Computed values

Calculations on MgGaAlSnAs4 in I-4 (light: sun, lifetime: 1, gap: G0W0, bands: semilocal) with a photovoltaic cell's simulation (drift-diffusion, with G0W0's gap and AMSET on r2SCAN's bands) yield a cell efficiency in sunlight of 19.0 %, an open-circuit voltage in sunlight of 1.03 V, a short-circuit current per watt in sunlight of 222 mA/W and a fill factor in sunlight of 82 %.